compound	symmetry	case	functional	remark	result
amorphous indium gallium oxide with an atomic In:Ga ratio of 1:5	-	H atom (neighbours Ga at 1.54 Å (which has 3 O); nearest O at 2.56 and 2.64 Å) at interstitial H (charge -1; as H on metal; nearest metals Ga at 1.5 Å, Ga at 3.0 Å, Ga at 3.0 Å, Ga at 3.2 Å and Ga at 3.3 Å)	HSE06 on r²SCAN geometries	such values missed their lab check, which had only other elements; a learned potential made the glass; usually not the lowest form at this charge	C_Q(²H) 0.081 MHz; asymmetry η_Q of the quadrupole coupling tensor 0.02
Zn/Ti co-substituted GaN in the layered hexagonal phase, kept flat, with cation-site fractions of 16.7% and 16.7%, respectively	-	Ga32Zn8Ti8N48 SQS supercell, one configuration, coherent with wurtzite (0001) at -2% biaxial strain	HSE06 on r²SCAN+rVV10 geometries	not checked against measurements	energy difference from the wurtzite film, E − E_film(wurtzite) 519.8 meV per formula unit
Nb	Im-3m	He_i diffusion, path: the lowest for long-range travel	DFT-PBEsol	an unconfirmed saddle; this method missed its lab check	minimum eigenvalue of ΔP_ij = P_ij(saddle) − ⟨P_ij(ground state)⟩, averaged over orientations, P being the elastic dipole tensor (positive for expansion) 0.2 eV; ΔP_2 (ΔP_1 ≤ ΔP_2 ≤ ΔP_3), principal values of the saddle-point elastic dipole minus the orientation-averaged ground-state dipole, positive = expansive 0.5 eV; largest principal value of the saddle-point elastic dipole tensor relative to the orientationally averaged ground-state dipole tensor (positive for lattice expansion) 0.6 eV
HfF4(100) with an extra HfF4 formula unit	-	reaction Hf(HCOO)3* + F* + HCOOH(g) → Hf(HCOO)4* + HF(g) at the added Hf atom (originally bonded to 6 F), periodic surface cell, 1.52 nm² in area	HSE06-D3(BJ)//r²SCAN+rVV10	not checked against measurements	reaction energy of the ligand's uptake 0.36 eV
TaC	Fm-3m	magnesium at an interstitial site	optB86b-vdW on r²SCAN geometries	not checked against measurements	E_sol(Mg) vs. bulk Mg 9.64 eV
alpha-quartz SiO2	P3_221	sodium at an interstitial site adjacent to a gallium atom occupying a silicon lattice site, charge +1, spin 1/2, about C1 symmetry, nucleus: Si with 4 O at 1.60 to 1.62 Å, 3.68 Å from the atom with the most spin	DFT-HSE06	HSE06, which gave the structure, may spread the hole too far	spin density integrated over the atom's Voronoi cell 0.000 electrons; local p-channel spin population (PAW-sphere projection) -0.001 electrons; atomic d spin population ρ_d (PAW sphere) 0.001 electrons
Ru migration in bulk Ir	-	-	DFT-r2SCAN	this method missed its lab check; not relaxed in its magnetic state	E_a (diffusion, incl. any defect formation) 4.42 eV
a 5-layer stack of H-MoTe2 in AbA BcB CaC BcB CaC stacking	-	sites lettered from the bottom, anions in capitals	r²SCAN+rVV10	not checked against measurements	avg. ESP at layer 2 atoms minus avg. ESP at layer 1 atoms (bottom-up numbering) -45.4 mV; sheet density of electrons donated by layer 1 to layer 2 above 1.45 ×10¹² cm⁻²; avg. ESP at layer 3 atoms minus avg. ESP at layer 2 atoms (bottom-up numbering) -50.5 mV; sheet density of electrons donated by layer 2 to layer 3 above 1.58 ×10¹² cm⁻²; avg. ESP at layer 4 atoms minus avg. ESP at layer 3 atoms (bottom-up numbering) 47.9 mV; sheet density of electrons donated by layer 3 to layer 4 above -1.58 ×10¹² cm⁻²
HfO2	Pca2_1	strontium atom occupying a hafnium lattice site adjacent to a carbon atom occupying an oxygen lattice site, minimum-energy configuration at every charge state	DD-r²SCAN	not checked against measurements	Ω_rel for q = +1 with E_F at the valence-band maximum 15.3 Å^3; relaxation volume for q = +1, E_F at the CBM 17.1 Å^3
bare Mo(110) surface	-	gain peak (mostly the scissor of CH2 bonded to two Mo and N) in the infrared difference spectrum (after less before, reacting groups only, field normal to the surface, 20 cm-1 line width) of the step NMe2* → MeN=CH2* + H* (earlier: NMe2 is adsorbed alone), computational cell 1.1 nm² in area	r²SCAN+rVV10	not checked against measurements; the product may have lower forms	height-matched single-line IR intensity gained per simulation cell 2.0 km/mol
the reaction SiH3Cl* → SiH3* + Cl* on Si-terminated MnP-type RhSi(011) (axes b < a < c) precovered with 4.4 CH2CHCH2 per nm²	-	1.58 nm² cell	RPBE//rev-vdW-DF2	an adsorbed state may be short-lived; the layer rearranges into a higher form than its reference, and a lower one may exist; the path may rise further; only an estimate, as no saddle converged; the reactant is unbound in this method, so this means little	forward barrier E_a,fwd, referenced to the adsorbed reactant 2.13 eV
La-doped ZnO (P63mc, 1.39% of Zn sites substituted, 5.9×10²⁰ cm⁻³)	-	neutral dopants arranged periodically, fixed undoped r2SCAN cell, without spin-orbit interaction	DFT-r2SCAN	the same calculation in HSE06 missed its lab check	conductivity effective mass along c (pristine host, rigid-band model, same electron density) 0.385 m_0; optical effective mass normal to c of the undoped host at the same electron density in the rigid-band approximation 0.401 m_0
gaseous Mo(MeCp)	-	name: (methylcyclopentadienyl)molybdenum	ωB97M-V//ωB97X-D3(BJ)	-	adiabatic electron affinity E_ea 0.94 eV
TiSi2(131) surface step SiHCl(ad) → SiH(ad) + Cl(ad) (Strukturbericht C54, Si/Ti-terminated, cell edges a < b < c)	-	-	r²SCAN+rVV10//rev-vdW-DF2	not checked against measurements	Δ_rE for separately adsorbed species -0.56 eV
bare Cu2O (111) substrate	-	Si atom (bonded to 2 N and 2 C) of intact adsorbed SiMe2(NMe2)2, adsorbate coverage of 0.81 per nm²	HSE06 ΔSCF on r²SCAN+rVV10 geometries	its lab check passed, but had no case like this; another termination may be more stable; the surface is metastable, as it has a lower form	Si 2p3/2 core ionization energy (relative to the vacuum level of the surface with no adsorbate, calibrated using one experimental peak) 106.70 eV
As-vacancy defect near the interface of pseudomorphically strained Al0.25Ga0.75As on GaAs(001)	-	6.4 Å deep in GaAs, measured from interface 1, 4-fold coordinated by Ga	DFT-HSE06	one site in one model; a metastable level; the defect moves or rebonds away from this site; not converged with the cell's size; this method missed its lab check	Fermi level position above the Al0.25Ga0.75As VBM where the stable charge state changes between -2 and -3 0.86 eV; trap level (-2/-3) below E_C of Al0.25Ga0.75As 0.71 eV
Si	Fd-3m	Ge on Si's site at the Frank partial of vacancy type, Burgers vector 1/3⟨111⟩, line along ⟨110⟩, fault plane (111), core structure: 5/7 ring, with every atom fourfold, one defect per 15.4 Å of line	HSE06 on r²SCAN geometries	the same calculation in r2SCAN missed its lab check	defect–dislocation binding energy for q = 0, positive for attraction 0.15 eV
amorphous indium zinc oxide with an atomic In:Zn ratio of 1:3	-	In atom (bonded to 5 O; 3.14 Å from the defect) at an O vacancy (charge +2; the missing O was bonded to 1 In and 3 Zn; nearest metals Zn at 2.3 Å, Zn at 2.3 Å, Zn at 2.5 Å, In at 2.5 Å and Zn at 3.1 Å)	DFT-r2SCAN	such values missed their lab check, which had only other elements; a learned potential made the glass; includes a lasting rearrangement of the glass	¹¹⁵In NQCC (C_Q) 210 MHz; asymmetry η_Q of the quadrupole coupling tensor 0.87
aqueous conversion of [TiO(H3SiO4)2(OH)2]²⁻ (distorted square pyramidal, singlet, ligand bound by 2 O, protonated at O ×6) to [Ti(H3SiO4)2(OH)4]²⁻ (octahedral, singlet, ligand bound by 2 O, protonated at O ×6)	-	balanced by liquid water; ligand, in any protonation state: silicate	ωB97M-V/SMD//B3LYP-D4 with no outer waters	not checked against measurements	standard-state Gibbs free energy change (25 °C) 11.2 kJ mol⁻¹
AlSc	Pm-3m	vacancy-mediated migration of copper, Al-site substitutional–vacancy pair, vacancy also on the Al site	DFT-r2SCAN	this method missed its lab check; the whole cell distorts, so it may depend on the cell's size	E_a for diffusion at constant c_v 2.70 eV
initially bare Rh(111), after adsorbing 4.0 Br per nm²	-	0.75 nm² cell	r²SCAN+rVV10	from a provisional projection; r2SCAN+rVV10's magnetism here may be an artefact	baseline mean ICOHP per surviving Rh–Rh back bond, prior to modification, surface Rh that goes on to bond 1 added Br -1.27 eV; bond-averaged ICOHP for intact back bonds from surface Rh with 1 added Br to neighboring Rh, after modification -1.21 eV
B-Nb2O5	C2/c	rhenium atom occupying a niobium lattice site, at the chemical-potential limit giving the lowest formation energy, Δμ(Re) = -0.71 eV, Δμ(Nb) = -4.83 eV (elemental references)	r²SCAN with HSE06 band edges	not checked against measurements	formation energy E_f of the defect with charge +2 for a Fermi level at the top of the valence band -4.91 eV; formation energy E_f of the defect with charge +1 for a Fermi level at the top of the valence band -2.25 eV; formation energy E_f of the defect with charge 0 for a Fermi level at the top of the valence band 0.69 eV; formation energy E_f of the defect with charge -1 for a Fermi level at the top of the valence band 3.73 eV; E_form (E_F at midgap) -0.85 eV
ligand-exchange equilibrium [V(H2O)6]³⁺ + HPO4²⁻ ⇄ [V(H2PO4)(OH)(H2O)4]⁺ + H2O in aqueous medium	-	ligand, in any protonation state: phosphate	r²SCAN-D4/SMD//B3LYP-D4 with 12 explicit outer waters	the same calculation in ωB97M-V/SMD missed its lab check; the method's mean absolute error on like measurements is 2.9 log units	log10 of the stability constant at 25 °C 6.3
the product complex of the gas-phase protolysis Pt(CH2CHCH2)2 + CH3SH → Pt(CH2CHCH2)(CH3S) + CH3CHCH2	-	singlet	ωB97X-D3(BJ)	-	H-C bond distance (bond that forms during the reaction) 1.10 Å; H-C Mayer bond order (bond formed by the reaction) 0.95
amorphous In-Ga-Zn oxide (In:Ga:Zn = 1:1:4)	-	O atom (bonded to 2 In and 2 Zn; 2.97 Å from the defect) at an O vacancy holding two H (charge +2; as one H on metal and a hydroxyl; the missing O was bonded to 1 In, 1 Ga and 2 Zn; nearest metals Ga at 1.9 Å, Zn at 2.0 Å, In at 2.6 Å, Ga at 3.3 Å and Zn at 3.5 Å)	DFT-r2SCAN	not checked against measurements; a learned potential made the glass; the structure isn't a minimum in HSE06; without the cell's charged background, about 0.2 eV higher per unit of positive charge; with the core hole its sign may differ	initial-state O 1s core-level binding energy shift relative to the O average in the defect-free film 0.62 eV; O 1s binding energy shift in the initial-state approximation, relative to the same atom without the defect 0.10 eV
an In vacancy near the interface of Al2O3 on In0.5Ga0.5As(110)	-	7.0 Å into the In0.5Ga0.5As from interface 2, the lower (110) face of In0.5Ga0.5As against Al2O3, at a site bonded to 4 As	HISS	one site in one model; a metastable level in HSE06; the defect moves or rebonds away from this site; the same calculation in HSE06 missed its lab check	Fermi level position above the In0.5Ga0.5As VBM where the stable charge state changes between +3 and +2 0.48 eV; Fermi level position above the In0.5Ga0.5As VBM where the stable charge state changes between +2 and +1 0.01 eV; Fermi level position above the In0.5Ga0.5As VBM where the stable charge state changes between +1 and 0 0.66 eV
Al(CH3)2F adsorbed on Al-terminated Ni2Al3(10-11)	-	-	detailed balance with unit sticking on optB88-vdW//rev-vdW-DF2	the same calculation in rev-vdW-DF2 missed its lab check on binding energies	log10(k_d/s⁻¹) for desorption at 200 °C -1.7; log10(k_d/s⁻¹) for desorption at 300 °C 1.6; log10(k_d/s⁻¹) for desorption at 400 °C 3.8
homogeneous gas-phase protolytic reaction between In(CH3)3 and PH3 producing In(CH3)2(PH2) and CH4	-	-	ωB97X-D3(BJ)	-	length of the reacting In–C bond in the first reactant 2.15 Å; Mayer bond order of the first reactant's reacting indium–carbon bond 1.03; Hirshfeld charge q_In in reactant 1 0.60 e; r(H-P) for the reacting bond of reactant 2 1.42 Å; BO_Mayer(H–P) of the reacting bond in reactant 2 0.98
substitutional silicon (Si_Al) near the interface in an amorphous Al2O3-on-SiO2 stack, both layers amorphous	-	4.9 Å into the amorphous Al2O3 from interface 2, at a site bonded to 5 O, Fermi level at the VBM of amorphous Al2O3, against Si and fcc Al	DFT-r2SCAN	one site in one model; includes a wider rearrangement of the stack; not converged with the cell's size; not checked against measurements	ΔE_f, charge state -1 7.34 eV
an O vacancy near the interface of Al2O3 on Ge(001)	-	6.0 Å into the amorphous Al2O3 from interface 2, the lower (001) face of Ge against Al2O3, at a site bonded to 3 Al	DFT-r2SCAN	one site in one model; includes a wider rearrangement of the stack; not converged with the cell's size; a lower structure may be missing; the same calculation in HSE06 missed its lab check	U_eff (q = +1) 0.58 eV
ZrO2/SiO2/(001) Si heterostructure	-	O atom (bonded to 2 Si at 1.64 to 1.67 Å with an angle of 141°; 3.4 Å from the defect's centre; 1.0 Å into the amorphous SiO2 from the Si/SiO2 interface at the channel's upper face) at a Si dangling bond (backed by three Si) (charge 0; spin moment 1 μB; 0.6 Å into the Si from the Si/SiO2 interface at the channel's upper face) in a stack	DFT-HSE06	one small model of the interface	ground-state intrinsic atomic orbital (IAO) charge on the oxygen atom -0.90 e
neutral 180-degree domain wall in single-layer SiTe with the SnS structure	-	6-cell periodic supercell containing two walls, started on an upper-metal row	r²SCAN+rVV10	not checked against measurements; the wall may be at a saddle, and functionals differ widely	maximum polar displacement between domain walls normalized to the single-domain value 0.56